crystal, symmetry, case, method, remark, result
AsGeRu2Sr, I4mm, -, PBEsol, -, DOS within ~0.2 eV of EF 0.506 states/eV per atom; VRH shear modulus G 62.42 GPa; VRH-averaged elastic modulus E 154.5 GPa; second-order elastic constant C11 205.8 GPa; second-order elastic constant C12 80.56 GPa; second-order elastic constant C13 58.18 GPa
YCl (yttrium monochloride), R-3m, -, LDA, "doubtful: a missing or small moment may come from starting with too little spin, or none", DOS within ~0.2 eV of EF 1.824 states/eV per atom; average Fermi velocity 0.768 10⁵ m/s
Ni2Pt7, P-31m, -, EV93, -, DOS within ~0.2 eV of EF 1.413 states/eV per atom; spin polarisation in the vicinity of the Fermi level -47.47 %; largest local magnetic moment (spin contribution) 0.995 μ_B
TaRhNi4, F-43m, -0.75% biaxial strain in the (001) plane, SCAN+rVV10, -, DOS within ~0.2 eV of EF 1.008 states/eV per atom
La6LuO2Sc, Fm-3m, -1% biaxial strain in the (001) plane, WC, -, DOS within ~0.2 eV of EF 0.891 states/eV per atom
Ta3PtB4, Pmmm, -, r2SCAN+SOC, -, DOS within ~0.2 eV of EF 0.372 states/eV per atom
AgO2Sr, P4/mmm, +0.8% uniaxial strain along [001], PBEsol, -, DOS within ~0.2 eV of EF 0.156 states/eV per atom; average Fermi velocity 8.207 10⁵ m/s; E(ε) − E(0) 0.382 meV per atom; σ_uniaxial (tensile > 0) 1.049 GPa
A15 Nb3Sb, -, -, r2SCAN, -, DOS within ~0.2 eV of EF 0.496 states/eV per atom; VRH shear modulus G 88.73 GPa; VRH-averaged elastic modulus E 228.9 GPa; second-order elastic constant C11 334.6 GPa; second-order elastic constant C12 105.4 GPa; second-order elastic constant C44 74.70 GPa
CSi4, R-3m, -, SCAN, -, DOS within ~0.2 eV of EF 0.111 states/eV per atom
TiAs, P63/mmc, at 5 GPa, HSE06, -, DOS within ~0.2 eV of EF 0.296 states/eV per atom
AsO6PSn, P312, on the lattice of SnVAsO6, r2SCAN, -, DOS within ~0.2 eV of EF 0.030 states/eV per atom
In4AlNSb4, R3m, -, r2SCAN, -, DOS within ~0.2 eV of EF 0.138 states/eV per atom
AlCu4Sc, F-43m, -, HSE06, -, DOS within ~0.2 eV of EF 0.093 states/eV per atom
Sc3NiCu2, Cmmm, -3% biaxial strain in the (001) plane, HSE06, -, DOS within ~0.2 eV of EF 0.536 states/eV per atom; mean in-plane stress (negative in compression) -4.746 GPa
IrPtNiAl3, P4mm, -, HSE06, -, DOS within ~0.2 eV of EF 0.209 states/eV per atom
Ba3InO, Pm-3m, +3% biaxial strain in the (001) plane, rSCAN, -, DOS within ~0.2 eV of EF 0.883 states/eV per atom
CuHf, Pmma, -, WC, -, DOS within ~0.2 eV of EF 1.264 states/eV per atom; average Fermi velocity 2.324 10⁵ m/s
Ba2PtZn, Amm2, -, r2SCAN+SOC, -, DOS within ~0.2 eV of EF 0.717 states/eV per atom; average Fermi velocity 3.496 10⁵ m/s
MoN, P63/mmc, -1.2% biaxial strain in the (10-10) plane, LAK, -, DOS within ~0.2 eV of EF 0.347 states/eV per atom
Co7Mn, Fm-3m, -, vdW-DF-cx+SOC, -, DOS within ~0.2 eV of EF 1.447 states/eV per atom; largest local magnetic moment (spin contribution) 2.578 μ_B; largest orbital moment magnitude on any atom 0.078 μ_B
AgGe2LiSr, I-4m2, on the lattice of SrAgCuGe2, optPBE-vdW, -, DOS within ~0.2 eV of EF 0.360 states/eV per atom
Sn2S3 (tin sesquisulfide), C2/m, -, TM, -, DOS within ~0.2 eV of EF 0.242 states/eV per atom
cubic niobium-tin, -, -, r2SCAN+D3(BJ)-ATM, -, DOS within ~0.2 eV of EF 1.375 states/eV per atom
Ir2Cu2Rh, C2/m, -, HSE06, -, DOS within ~0.2 eV of EF 0.588 states/eV per atom
Bi2CaZr, R-3m, -1.2% uniaxial strain along [1-100], r2SCAN, -, DOS within ~0.2 eV of EF 0.222 states/eV per atom; average Fermi velocity 5.612 10⁵ m/s; E(ε) − E(0) 0.814 meV per atom; σ_uniaxial (tensile > 0) -0.729 GPa
AlRh2Zn, Fm-3m, -1% uniaxial strain along [001], SOGGA11, -, DOS within ~0.2 eV of EF 0.293 states/eV per atom; average Fermi velocity 7.474 10⁵ m/s; E(ε) − E(0) 1.051 meV per atom; σ_uniaxial (tensile > 0) -1.995 GPa
GaRhZr4, I422, -, HSE06, -, DOS within ~0.2 eV of EF 0.592 states/eV per atom
CSi7, R3m, -, r2SCAN, -, DOS within ~0.2 eV of EF 0.039 states/eV per atom
hexagonal molybdenum phosphide, -, +1.6% uniaxial strain along [1-100], OFR2, -, DOS within ~0.2 eV of EF 0.413 states/eV per atom; average Fermi velocity 5.878 10⁵ m/s; E(ε) − E(0) 3.046 meV per atom; σ_uniaxial (tensile > 0) 4.442 GPa
Cu3PtRh2, Amm2, +6.75% shear strain between [100] and [010], r2SCAN+SOC, -, DOS within ~0.2 eV of EF 1.054 states/eV per atom; E(ε) − E(0) 18.48 meV per atom; τ_shear 6.846 GPa
MnV2, I4/mmm, -0.5% biaxial strain in the (110) plane, HSE06, -, DOS within ~0.2 eV of EF 0.364 states/eV per atom; average Fermi velocity 5.859 10⁵ m/s; E(ε) − E(0) 0.787 meV per atom; mean in-plane stress (negative in compression) -2.116 GPa
AgCuCl6, P312, -, mTASK, -, DOS within ~0.2 eV of EF 0.693 states/eV per atom